GeAs4Se8 (space group F-43m)
functional: r²SCAN+rVV10
elongation of the Wulff shape: 1
flatness of the equilibrium crystal shape: 1
dominant facet family's share of the equilibrium crystal shape (ECS) area: 66 %
mean specific surface energy of the Wulff polyhedron: 0.259 J/m^2
formation energy at a particle size of 5 nm: -0.075 eV/atom
degree of sphericity of the equilibrium crystal habit: 0.94

Ce<sub>3</sub>Th<sub>4</sub>O<sub>14</sub> (space group C2/m, #12)
functional: DFT (r2SCAN)
elongation of the Wulff shape: 1.002
flatness of the equilibrium crystal shape: 1
dominant facet family's share of the equilibrium crystal shape (ECS) area: 50 %
mean specific surface energy of the Wulff polyhedron: 0.91 J/m^2
formation energy at a particle size of 5 nm: -3.868 eV/atom
degree of sphericity of the equilibrium crystal habit: 0.85

Ba3Bi5 (space group Fdd2)
functional: DFT (r2SCAN)
elongation of the Wulff shape: 1.06
flatness of the equilibrium crystal shape: 1.15
dominant facet family's share of the equilibrium crystal shape (ECS) area: 31 %
mean specific surface energy of the Wulff polyhedron: 0.39 J/m^2
formation energy at a particle size of 5 nm: -0.764 eV/atom
degree of sphericity of the equilibrium crystal habit: 0.95

Sc5ZrN4 (space group C2/m)
functional: DFT (r2SCAN)
elongation of the Wulff shape: 1.01
flatness of the equilibrium crystal shape: 1.09
dominant facet family's share of the equilibrium crystal shape (ECS) area: 62 %
mean specific surface energy of the Wulff polyhedron: 1.32 J/m^2
formation energy at a particle size of 5 nm: -1.534 eV/atom
degree of sphericity of the equilibrium crystal habit: 0.82

YZn<sub>3</sub>Ga (space group I4mm, #107)
functional: r²SCAN+rVV10
elongation of the Wulff shape: 1
flatness of the equilibrium crystal shape: 1.031
dominant facet family's share of the equilibrium crystal shape (ECS) area: 43 %
mean specific surface energy of the Wulff polyhedron: 1.47 J/m^2
formation energy at a particle size of 5 nm: -0.263 eV/atom
degree of sphericity of the equilibrium crystal habit: 0.95

CdZnS<sub>2</sub> (space group P-4m2, #115)
functional: r²SCAN+rVV10
elongation of the Wulff shape: 1
flatness of the equilibrium crystal shape: 1.01
dominant facet family's share of the equilibrium crystal shape (ECS) area: 68 %
mean specific surface energy of the Wulff polyhedron: 0.62 J/m^2
formation energy at a particle size of 5 nm: -0.749 eV/atom
degree of sphericity of the equilibrium crystal habit: 0.91

Li<sub>5</sub>Cu<sub>2</sub>Ge<sub>2</sub> (space group P-3m1, #164)
functional: r²SCAN+rVV10
remark: with most of the surface rearranged
elongation of the Wulff shape: 1
flatness of the equilibrium crystal shape: 1.63
dominant facet family's share of the equilibrium crystal shape (ECS) area: 44 %
mean specific surface energy of the Wulff polyhedron: 0.804 J/m^2
formation energy at a particle size of 5 nm: -0.216 eV/atom
degree of sphericity of the equilibrium crystal habit: 0.87

Hf<sub>3</sub>SnC (space group Cmcm, #63)
functional: r²SCAN+rVV10
elongation of the Wulff shape: 1.02
flatness of the equilibrium crystal shape: 1.203
dominant facet family's share of the equilibrium crystal shape (ECS) area: 39 %
mean specific surface energy of the Wulff polyhedron: 2.08 J/m^2
formation energy at a particle size of 5 nm: -0.446 eV/atom
degree of sphericity of the equilibrium crystal habit: 0.92

germanium monoxide (space group P2<sub>1</sub>2<sub>1</sub>2<sub>1</sub>, #19)
functional: DFT (r2SCAN)
elongation of the Wulff shape: 1.08
flatness of the equilibrium crystal shape: 1.19
dominant facet family's share of the equilibrium crystal shape (ECS) area: 34 %
mean specific surface energy of the Wulff polyhedron: 0.31 J/m^2
formation energy at a particle size of 5 nm: -1.133 eV/atom
degree of sphericity of the equilibrium crystal habit: 0.89

CsC<sub>4</sub>O<sub>3</sub>N<sub>2</sub>H<sub>4</sub>Br (space group P2<sub>1</sub>/c, #14)
functional: DFT (r2SCAN)
elongation of the Wulff shape: 1.122
flatness of the equilibrium crystal shape: 1.69
dominant facet family's share of the equilibrium crystal shape (ECS) area: 35 %
mean specific surface energy of the Wulff polyhedron: 0.13 J/m^2
formation energy at a particle size of 5 nm: -0.758 eV/atom
degree of sphericity of the equilibrium crystal habit: 0.84

Ho<sub>5</sub>BTe<sub>4</sub> (space group I4, #79)
functional: DFT (r2SCAN)
elongation of the Wulff shape: 1
flatness of the equilibrium crystal shape: 1.119
dominant facet family's share of the equilibrium crystal shape (ECS) area: 38 %
mean specific surface energy of the Wulff polyhedron: 0.55 J/m^2
formation energy at a particle size of 5 nm: -1.207 eV/atom
degree of sphericity of the equilibrium crystal habit: 0.84

GeSiO<sub>4</sub> (space group P3<sub>1</sub>21, #152)
functional: DFT (r2SCAN)
elongation of the Wulff shape: 1
flatness of the equilibrium crystal shape: 1.1
mean specific surface energy of the Wulff polyhedron: 1.02 J/m^2
formation energy at a particle size of 5 nm: -2.255 eV/atom

Li4Fe3GaO8 (space group R-3m)
functional: r²SCAN+U+rVV10
elongation of the Wulff shape: 1
flatness of the equilibrium crystal shape: 1.09
mean specific surface energy of the Wulff polyhedron: 1.07 J/m^2
formation energy at a particle size of 5 nm: -1.917 eV/atom

SrMgAg<sub>2</sub> (space group P6<sub>3</sub>/mmc, #194)
functional: r²SCAN+rVV10
elongation of the Wulff shape: 1
flatness of the equilibrium crystal shape: 1.17
dominant facet family's share of the equilibrium crystal shape (ECS) area: 31 %
mean specific surface energy of the Wulff polyhedron: 0.835 J/m^2
formation energy at a particle size of 5 nm: -0.040 eV/atom
degree of sphericity of the equilibrium crystal habit: 0.96

magnesium selenate (space group Cmcm, #63)
functional: DFT (r2SCAN)
elongation of the Wulff shape: 1.004
flatness of the equilibrium crystal shape: 1.32
dominant facet family's share of the equilibrium crystal shape (ECS) area: 43 %
mean specific surface energy of the Wulff polyhedron: 0.61 J/m^2
formation energy at a particle size of 5 nm: -1.512 eV/atom
degree of sphericity of the equilibrium crystal habit: 0.92

Li<sub>2</sub>Mg<sub>3</sub>Si<sub>2</sub> (space group R3m, #160)
functional: r²SCAN+rVV10
elongation of the Wulff shape: 1